Simulation summary

Hg7In2Te10 (space group P-4m2); PBE; E_f -0.18 eV/atom
ZnCs2H4 (space group Pnma, no. 62); r²SCAN; E_f -0.34 eV/atom
phenacite-type lithium zinc vanadate; r²SCAN; E_f -2.32 eV/atom
BiNbTa2 (space group P4/mmm, no. 123); r²SCAN+rVV10; E_f 0.02 eV/atom
Y8N7 (space group Fm-3m, no. 225); r²SCAN+rVV10; E_f -1.88 eV/atom
ZnBaCl4 (space group Pnna, no. 52); r²SCAN+rVV10; E_f -2.23 eV/atom
Ir2NaAs2 (space group I4/mmm, no. 139); r²SCAN; E_f -0.43 eV/atom
LiSr2NI2 (space group P-3m1); r²SCAN+rVV10; E_f -1.35 eV/atom